Simulation summary

the Ba₃Au/amorphous HfO₂ interface was studied in DFT (r2SCAN) (remark: a learned potential made the glass), where its work function of the parted electrode equals 2.311 eV.